| Formula | Space group | Case | Method | Vacuum work function [eV] |
|---|---|---|---|---|
| ZrSnS2Se2 | Pm | 2D sheet, 1 layer | r2SCAN | 6.07 |
| TiNbO4 | Cmmm | (010) surface plane, 6.8 Å film | PBE | 4.13 |